Computed values

compound  space group  system  functional  result
Pb1 S1 Sn1 Te1  P4/mmm  -  GGA-PBEsol  volume 28.7 Å³ per atom
F1 Ge1 Sr1  R-3m  -  TASK  hole mass (harmonic mean over directions) 1.385 m_e
Co5 Fe2 Ni5  C2/m  -  EAM (force field)  bulk modulus 167 GPa
Ca1 O3 Pd1  P6_3/mmc  -  DD-r2SCANH  theoretical band gap 3.33 eV
Re7 V1  P4/mmm  -  r²SCAN  bulk modulus 363 GPa
MgCo2Sn  P4/mmm  -  HSE  theoretical band gap 0.00 eV
Ge4SiC3  Pmm2  at 4 GPa  GFN1-xTB (tight binding)  volume 18.0 Å³ per atom
Ag3 Nb1 Se1 Te3  R3m  -  DD-RSH-CAM  theoretical band gap 1.80 eV
Cu2 Ge1 S4 Zn1  Pmn2_1  external pressure of 12 GPa  GGA-PBEsol  volume 16.3 Å³ per atom
ordered GaP0.6As0.4  C2  -  GGA-PBEsol  mean electron mass 0.08 electron masses
Co7 Rh2 Ru3  P3m1  -  r²SCAN  energy of formation 0.10 eV per atom
CO2 phase III  -  external pressure of 2 GPa  LMBJ  mean electron mass 1.89 electron masses